## SrIn2P4O14 (space group C2/c, #15)
HSE06 results
calculated electronic band gap: 5.85 eV

## Sn2Cu2La (space group C2/m, #12)
r2SCAN results
calculated electronic band gap: 0.00 eV

## 2H-tantalum disulfide
HSE06 results
calculated electronic band gap: 0.45 eV

## CoCuLa2O6 (space group R-3, #148)
HSE06 results
calculated electronic band gap: 1.61 eV

## RbGeIBr2 (space group P2_1/m, #11)
HSE06 results
calculated electronic band gap: 3.35 eV

## MoFe3Sr4O12 (space group Im-3m, #229)
HSE06 results
calculated electronic band gap: 1.32 eV

## AgLaBaSe3 (space group Pnma, #62)
HSE06 results
calculated electronic band gap: 2.04 eV

## FeLi4Po3O12 (space group P2, #3)
HSE06 results
calculated electronic band gap: 1.01 eV

## scandium monoxide (space group P6_3/mmc, #194)
HSE06 results
calculated electronic band gap: 0.00 eV

## Ni6PtSb (space group P-6m2)
r2SCAN results
calculated electronic band gap: 0.00 eV

## Rb2Pb2BiSb (space group P3m1)
HSE06 results
calculated electronic band gap: 0.53 eV

## AgPt2RhBa6 (space group R3, #146)
r2SCAN results
calculated electronic band gap: 0.00 eV

## PuAgLiF6 (space group P-31c, #163)
r2SCAN results
calculated electronic band gap: 1.23 eV

## NaZnMoO4(OH) (space group Pnma)
HSE06 results
calculated electronic band gap: 4.71 eV

## orthorhombic perovskite RhNdO3
HSE06 results
remark: 4f levels left out
calculated electronic band gap: 2.27 eV

## Ta3Se2 (space group Aem2, #39)
HSE06 results
calculated electronic band gap: 0.24 eV

## PaCuRbTe3 (space group Cmcm, #63)
HSE06 results
calculated electronic band gap: 1.80 eV

## NiLaSrO4 (space group I4mm, #107)
HSE06 results
calculated electronic band gap: 0.00 eV

## Nb2P3O12 (space group Pbcn, #60)
HSE06 results
calculated electronic band gap: 0.00 eV

## AuAc3O6 (space group P2/m, #10)
HSE06 results
calculated electronic band gap: 3.32 eV

## Tl2LiSbO6 (space group R3, #146)
r2SCAN results
calculated electronic band gap: 1.12 eV

## C8H14Br2N2O2 (space group P21/c)
HSE06 results
calculated electronic band gap: 5.57 eV

## Ba2AmIrO6 (space group Fm-3m)
HSE06 results
calculated electronic band gap: 0.00 eV

## FeMgTeO6 (space group P312, #149)
HSE06 results
calculated electronic band gap: 1.84 eV